r2SCAN+rVV10 run on clean β-Ga2O3(010), reaction Ga* + SiF4(g) → [1 Si in Ga's place, with 1 F adsorbed]* + GaF3(g) at a top Ga atom (originally bonded to 3 O), 1.37 nm² surface cell (remark: not checked against measurements; the surface is metastable, as it has a lower form) finished: energy change of the conversion reaction = 0.31 eV
one-shot HSE06 on r2SCAN+rVV10 orbitals and geometries run on freestanding (101)-oriented tetragonal HfO2 (P42/nmc) thin film with a thickness of 6 cation layers, Miller indices referred to a 3.6 × 3.6 × 5.2 Å cell, 2 H2O adsorbed per 45 Å² surface cell on each side (remark: not checked against measurements; sensitive to the arrangement of H; the k-mesh can miss a band edge) finished: E_vac − E_VBM at the surface with the higher E_vac = 7.72 eV, ionisation potential referenced to the lower of the two faces' vacuum levels = 7.64 eV, higher-vacuum-level-side electron affinity = 1.73 eV, EEA on the low-vacuum-level side of the slab = 1.65 eV, calculated electronic band gap (counting any surface states) = 5.99 eV
r2SCAN-D4//ωB97X-D3(BJ) run on gas-phase reaction NH3 + Si(OH)(OSiH3)3 → H2O + Si(NH2)(OSiH3)3, second reactant: a molecular model of a lone silanol; surface modeled: silica (remark: not checked against measurements) finished: ΔH‡(298 K) relative to separated reactants on the singlet surface = 121.9 kJ mol⁻¹
optB88-vdW//PBE0-D3(BJ) run on gas-phase reaction HN(CH3)2 → CH3NH + CH3 finished: molar reaction enthalpy at 298 K = 326.8 kJ mol⁻¹
RPBE ΔSCF on r2SCAN+rVV10 geometries run on adsorbate-free CoSi2(111) cut to expose an intact Si-Co-Si sandwich layer, surface Co atom (bonded to 7 Si, and to Al of the adsorbate; 0.6 Å below the adsorbate-free surface's top heavy atom; one of 3 alike) beside reacted AlEt3 (split into C2H5Al (on Co and Si) and 2 × C2H5 (on Si)), adsorption density 0.91 nm⁻² (remark: its lab check passed, but had no case like this; its calibration, in a metal, may not carry over; other products may be lower) finished: Co 2p3/2 core-level binding energy relative to EF (calibrated against one experimental peak) = 778.28 eV
r2SCAN meta-GGA run on wurtzite GaN (P63mc), Sc on Ga's site next to a vacancy of N, net spin 0 μB at charge +3 and 1 μB at charge +2, in a metastable form at charge +2 (remark: the pair isn't bound at some charges; one charge would lose its carrier to a band; such values missed their lab check) finished: reorganisation energy λ for q = +3, starting at the q = +2 equilibrium geometry = 0.70 eV, reorganisation energy λ for q = +2, starting at the q = +3 equilibrium geometry = 1.07 eV
r2SCAN ΔSCF on r2SCAN+rVV10 geometries run on Si(111), with one H on each top Si atom, Xe atom (no bond to the surface) of reacted XeF2 (split into Xe (with no bond to the surface), F (on Si) and HF (with H from the slab, with no bond to the surface)), coverage 0.87 per nm² (remark: its lab check passed, but had no case like this; other products may be lower) finished: Xe 3d5/2 XPS peak position on a binding-energy scale zeroed at the adsorbate-free surface's vacuum level and calibrated with one measured line = 675.15 eV
transition-state theory on ωB97M-V//r2SCAN+rVV10 run on ZrF4(100) in the β phase, ligand transfer F* + SiCl2(CH3)2 → Cl* + SiFCl(CH3)2, which hands Cl to a top Zr atom (originally bonded to 6 F), 1.54 nm² surface cell (remark: r2SCAN+rVV10 missed its lab check on barriers) finished: log10 of the rate of passing over the activation barrier in s⁻¹ per available site, gas reactant at 1 Torr, 150 °C = -2.9, log10 of the rate of passing over the activation barrier in s⁻¹ per available site, gas reactant at 1 Torr, 250 °C = -2.4, log10 of the rate of passing over the activation barrier in s⁻¹ per available site, gas reactant at 1 Torr, 350 °C = -2.0, log10 of the rate constant (s⁻¹) from the adsorbed state at 150 °C = -0.6, log10 of the rate constant (s⁻¹) from the adsorbed state at 250 °C = 1.8, log10 of the rate constant (s⁻¹) from the adsorbed state at 350 °C = 3.4
r2SCAN + spin-orbit coupling + Boltzmann transport with a constant relaxation time run on Pd2As (Cmc21), r2SCAN-relaxed structure, a < c < b (remark: the same calculation in r2SCAN missed its lab check on Hall coefficients for a constant mean free path) finished: ordinary low-field Hall coefficient RH for B ∥ a at 295 K (negative for electrons) = -12.1 ×10⁻¹⁰ m³/C, ordinary RH (B ∥ b, B → 0, 295 K) = 1.20 ×10⁻¹⁰ m³/C, weak-field ordinary Hall constant at 295 K for a c-axis field (positive if hole-like) = 1.74 ×10⁻¹⁰ m³/C, direction-averaged ordinary low-field Hall coefficient RH at 295 K (negative for electrons) = -3.06 ×10⁻¹⁰ m³/C
scalar-relativistic ωB97M-V run on pair of neutral Se and Rb atoms in vacuum, collision: head-on, energy: CM frame, electronic state: lowest found (remark: not checked against measurements) finished: turning-point distance for a collision energy of 1000 eV = 0.619 Å, turning-point distance for a collision energy of 3000 eV = 0.4345 Å
r2SCAN meta-GGA run on amorphous phase of In-Ga-Zn-O with 4:2:3 cation stoichiometry, In atom (with a share of the trapped electrons; neighbours O at 2.11, 2.13, 2.21 and 2.25 Å; nearest metal Zn at 2.74 Å; 2.8 Å from the defect) at interstitial H (charge -1; as a hydroxyl; nearest metals Zn at 2.3 Å, Ga at 2.5 Å, Zn at 2.6 Å, In at 2.8 Å and Zn at 2.9 Å) (remark: not checked against measurements; a learned potential made the glass; it may ionize in a larger cell; metals trap two of the electrons, and in HSE06 such forms are almost never as stable as charge +1; includes a lasting rearrangement of the glass; without the cell's charged background, about 0.2 eV higher per unit of positive charge; with the core hole its sign may differ) finished: initial-state contribution to the In 1s binding energy shift from the average over In atoms in the defect-free film = -0.26 eV, ΔEB(In 1s, initial state) with respect to the same site in the defect-free cell = 0.02 eV
r2SCAN meta-GGA run on TiN(111)/orthorhombic Hf0.5Zr0.5O2/TiN(111) heterostructure with one O atom replaced by N, in orthorhombic Hf0.5Zr0.5O2, 8.8 Å from the outermost electrode plane at interface 2, site coordinated by 2 Hf and 1 Zr, 6.3×10¹³ cm⁻² (remark: one site in one model; far spins add noise; not checked against measurements) finished: defect formation energy at the electrode Fermi level, referenced to N2 and O2 molecules = 2.76 eV
LAK on r2SCAN geometries run on InGaZnO4 in the amorphous phase, O atom (bonded to 1 In, 1 Ga and 1 Zn at 1.82 to 2.10 Å) (the higher in coupling of 2 such), undefected host, quenched structure no. 5 (remark: such values missed their lab check; a learned potential made the glass) finished: ¹⁷O quadrupole coupling constant (C_Q) = 5.50 MHz
r2SCAN+rVV10 run on a shorted capacitor of polar (Pca21) ZrO2 (001) between Ta-ended TaN(111) electrodes, 8 cation planes thick, rock-salt TaN strained to fit the film, abrupt single-domain model, polarization counted from cubic fluorite, planes counted from the interface that the polarization points away from (remark: not checked against measurements; an electrode reconstructed) finished: polar cation–anion offset (out of plane, cation plane no. 2) = 0.31 Å, polar cation–anion offset (out of plane, cation plane no. 3) = 0.32 Å, polar cation–anion offset (out of plane, cation plane no. 4) = 0.32 Å, polar cation–anion offset (out of plane, cation plane no. 5) = 0.33 Å, polar cation–anion offset (out of plane, cation plane no. 6) = 0.33 Å, polar cation–anion offset (out of plane, cation plane no. 7) = 0.33 Å
GGA-PBEsol run on W at the Σ9 (221)[1-10] symmetric tilt grain boundary in fcc Cu, one solute atom per 0.77 nm² (remark: only its sign in r2SCAN was checked against measurements) finished: Δ(2γ_int) per solute atom in the Rice-Wang model, solute at its most stable site on either fracture surface (negative = embrittling) = 0.00 eV
transition-state theory on optB88-vdW//r2SCAN+rVV10 run on bare TiN(100), reaction [C4H9S]* + ZrCl4 → Cl* + [C4H9S]ZrCl3* at a full inhibitor layer of butanethiol (bound by BuSH → C4H9S* + ½ H2; 5.6 per nm²), less one molecule per cell,, 1.78 nm² cell, gas at 10 Pa (remark: not checked against measurements; from a constrained structure, not a true saddle; the reference layer relaxed to a lower form; with estimated vibrations) finished: log10 of the reaction probability per impingement at T = 250 °C = -12.2
r2SCAN+rVV10 run on CH3 adsorbed on bare Ru(0001), coverage 0.99 per nm², intact (remark: this method missed its lab check) finished: energy of adsorption, negative when adsorption is favorable = -2.44 eV
HSE06 (relaxed in HSE06) run on H_i defect in amorphous In-Ga-Zn oxide, cation ratio In:Ga:Zn = 2:1:1, EF at the CBM, referenced to ½H2 (remark: a learned potential made the glass; not checked against measurements; some of its traps are shallow in r2SCAN, and may ionise in a larger cell) finished: SD of E_form over sites (charge state -1) = 0.44 eV
HISS run on one N atom replacing one O atom in amorphous In-Ga-Zn oxide (In:Ga:Zn atomic ratio 5:1:3), O site with Zn–O = 2.06 Å and In–O = 2.09, 2.12, 2.46 Å before defect formation (remark: a learned potential made the glass; not checked against measurements, and a related check on crystals missed; one site in one model) finished: Ec − ε(−/+) = 0.88 eV, ε(−/+) − Ev = 2.06 eV
PBEsol (partly with r2SCAN force constants) + T-matrix and Boltzmann transport run on zinc blende Ge0.5Si0.5, Mg_Ge defect, ordered configuration, charge state 0, spin S = 2/2, n_def = 1 × 10²⁰ cm⁻³ (remark: the same calculation in r2SCAN missed its lab check; leaves out scattering by the defect's spin or reorientation; the change in the bonds probably reaches beyond the atoms calculated; rough, as its electronic state depends on the k-points; the real, disordered material conducts heat much less well) finished: average mass-only phonon-defect scattering rate at 0.5 THz = 0.0052 ns⁻¹, average mass-only phonon-defect scattering rate at 1 THz = 0.085 ns⁻¹, average mass-only phonon-defect scattering rate at 1.5 THz = 0.45 ns⁻¹, average mass-only phonon-defect scattering rate at 2 THz = 1.9 ns⁻¹, average mass-only phonon-defect scattering rate at 3 THz = 21 ns⁻¹, average mass-only phonon-defect scattering rate at 4 THz = 51 ns⁻¹
DLPNO-CCSD(T)/CBS//B3LYP-D4 plus ωB97M-V/SMD solvation run on Si–Si bond rupture on H₂O attack in aqueous medium (silicon represented by the cluster Si(OH)3–SiH2OH), associative pathway in pure water, 3 extra explicit H2O (remark: this method missed its lab check) finished: product-complex free energy at 25 °C, referenced to the free reactants = -113.9 kJ mol⁻¹
PBEsol ΔSCF on r2SCAN+rVV10 geometries run on hydroxylated (0001) surface of wurtzite ZnO with 5.6 bridging OH groups per nm², surface Zn atom (bonded to 3 O, and to Cl of the adsorbate; 1.3 Å below the adsorbate-free surface's top heavy atom; one of 2 alike) beside the adsorbed product of the step O-H* + HfCl4 → O-HfCl3* + HCl, adsorption density 0.92 nm⁻² (remark: its lab check passed, but had no case like this; the slab has an unscreened polarization field; the slab's own field lowers the top's lines by roughly 0.2 eV against the substrate's; its calibration, in a metal, may not carry over; the product may have lower forms) finished: Zn 2p3/2 XPS peak position on a binding-energy scale zeroed at the adsorbate-free surface's vacuum level and calibrated with one measured line = 1024.34 eV
HSEsol run on rutile SnO2, Ga_Sn defect, most stable geometry for each charge state (remark: not checked against measurements) finished: relaxation volume ΔV_rel of the 0 charge state = -3.3 Å3
ωB97X-D3(BJ) run on saddle point for the gas-phase MoO2Br2 + AlH3 → MoH(O)2Br + AlH2Br ligand-exchange reaction, on the singlet potential energy surface finished: magnitude of ν_imag = 155 1/cm, Mo–Al bond length (additional bond between the reactants) = 2.86 Å, MBO of the extra Mo–Al bond between the two reactants = 0.15, O–Al bond length (additional bond between the reactants) = 1.80 Å, MBO of the extra O–Al bond between the two reactants = 0.81, Hirshfeld partial charge summed over the first reactant's atoms = -0.16 e
HSE06 (relaxed in HSE06) run on an O vacancy in amorphous In-Ga oxide (In:Ga = 1:1), Fermi level at the conduction band minimum, against ½O2 (remark: a learned potential made the glass; not checked against measurements; some of its traps are shallow in r2SCAN, and may ionise in a larger cell) finished: SD of E_form over sites (charge state 0) = 0.47 eV
harmonic transition-state theory on optB88-vdW//rev-vdW-DF2 run on surface reaction SiBr2I2(a) → SiBrI2(a) + Br(a) on the Si termination of hexagonal MoSi2(10-11) (remark: the same calculation in rev-vdW-DF2 missed its lab check on barriers; the surface itself rearranges) finished: log10(kf/s⁻¹) at 200 °C = 8.2, log10(kf/s⁻¹) at 300 °C = 9.0, log10(kf/s⁻¹) at 400 °C = 9.6, log10 of the reverse rate constant in s⁻¹ at 300 °C, per site at unit coverages = -1.9, common logarithm of the reaction probability per molecule striking the surface from the gas at 300 °C = -2.0
PBEsol on HSE06 geometries run on alpha-quartz SiO2, Al_Si defect, charge +1, spin 1, about C2 symmetry, nucleus: O with 1 Si at 1.69 Å and 1 Al at 1.80 Å, with the most spin, mean of 2 alike (remark: HSE06, which gave the structure, may spread the hole too far) finished: isotropic ¹⁷O hyperfine constant A_iso = -8.08 MHz, anisotropic ¹⁷O hyperfine coupling constant b (A∥ = a + 2b) = -33.8 MHz, ¹⁷O CQ = -5.79 MHz, Voronoi atomic spin population ρ = 0.459 electrons
HSE06 hybrid DFT run on beta-Si3N4, Pt_Si defect, net spin moment: 1 μB for charge -1, 0 μB for charge -2 (remark: the spin is unsure; such barriers missed their lab check, and real ones can be far lower) finished: classical electron-capture energy barrier from the crossing of the configuration-coordinate curves, initial charge -1 = 1.75 eV, Marcus activation energy for electron capture by the defect in charge state -1 = 0.82 eV, Marcus activation energy for hole capture by the defect in charge state -2 = 1.60 eV
r2SCAN+rVV10 run on Y-doped wurtzite Al0.75Sc0.25N with Y on 8.33% of cation sites, (0001) film, +1% biaxial strain, one Al32Sc12Y4N48 SQS (remark: the same calculation in HSE06 missed its lab check) finished: calculated electronic band gap (counting any defect levels) = 3.52 eV
PBE0-D3(BJ)//ωB97X-D3(BJ) run on the gas-phase ion-pair formation e⁻ + MgCl(NCO) → Mg(NCO)⁺ + Cl⁻ + e⁻ (remark: not checked against measurements) finished: thermochemical threshold at 0 K = 9.00 eV
HSE06 on r2SCAN geometries run on a-InGaO (In:Ga = 3:1), O atom (bonded to 3 In at 2.03 to 2.07 Å), undefected host, quenched structure no. 3 (remark: such values missed their lab check; a learned potential made the glass) finished: ¹⁷O quadrupole coupling constant (C_Q) = 6.06 MHz
r2SCAN + T-matrix run on 3C-SiC (F-43m), Ti on C's site, charge +2, Ti relaxed off the site, like an interstitial beside a vacancy (remark: not checked against measurements; the defect's scattering is probably a little low; a weak resonance can come from the cell's size) finished: phonon frequency at the scattering resonance = 5.5 THz